DFT results

| formula | symmetry | case | method | remark | surface energy [J/m²] | measured |
|---|---|---|---|---|---|---|
| BaSrMgP2 | Cmc21 | (001) surface | r²SCAN+rVV10 | may be polar | 0.86 | - |
| monoclinic Zn9Ni3Sc(001) surface | C2/m | spin polarization neglected | r²SCAN | - | 1.32 | - |
| tetragonal Cu2LaGe2(103) surface | I4/mmm | - | r²SCAN | - | 1.01 | - |
| Lu3Fe7Co2 | R-3m | (0001) surface | r²SCAN | - | 2.00 | - |
| MgAg5 | P-62m | (11-20) surface | r²SCAN | - | 0.96 | - |
| rhombohedral Al3RhTb2(20-25) surface | R-3m | - | r²SCAN | - | 1.53 | - |
| monoclinic YKGeS4(011) surface | P21 | - | r²SCAN | - | 0.29 | - |
| orthorhombic GaMg2PN4(010) surface | Pmn21 | - | r²SCAN | - | 1.57 | - |
| L21 AlHfNi2(331) surface | - | spin polarization neglected | r²SCAN | - | 2.14 | - |
| MgO | Pm-3m | (100) surface | r²SCAN | perhaps lowered by a distortion | 4.12 | MgO (periclase, Fm-3m): surface energy = 1.2 J/m² (single crystal, (100) face, 298 K, cleavage) |
| wurtzite BeO(21-30) surface | - | - | r²SCAN | - | 1.63 | - |
| monoclinic YBa5O6(11-1) surface | C2/m | - | r²SCAN+rVV10 | - | 0.68 | - |
| orthorhombic ScYSe3(001) surface | Cmcm | - | r²SCAN | - | 0.54 | - |
| beta-Ga2Se3 | Cc | (010) surface | r²SCAN | - | 0.38 | - |
| orthorhombic ZrCaO3(001) surface | Pnma | - | r²SCAN+rVV10 | - | 1.50 | - |
| rhombohedral YB(01-18) surface | R-3m | - | r²SCAN+D4 | - | 1.27 | - |
| Ca3In2As4 | Pnnm | (100) surface | r²SCAN+rVV10 | - | 0.71 | - |
| HfZr3N2 | Amm2 | (102) surface | r²SCAN | - | 2.11 | - |
| hexagonal Al12CdO19(0001) surface | P63/mmc | - | r²SCAN+rVV10 | may be polar | 1.87 | - |
| Ta5Ga3 | I4/mcm | (211) surface | r²SCAN | - | 2.51 | - |
| hexagonal BaSi4O9(11-23) surface | P-6c2 | - | r²SCAN | perhaps lowered by a distortion | 1.43 | - |
| orthorhombic Ti2Ge3(111) surface | Cmce | - | r²SCAN | - | 1.30 | - |
| Ba2Cd6Sn3 | P-62m | (21-31) surface | r²SCAN | - | 0.62 | - |
| tetragonal La5Sb4S(310) surface | I4/m | - | r²SCAN+rVV10 | - | 0.68 | - |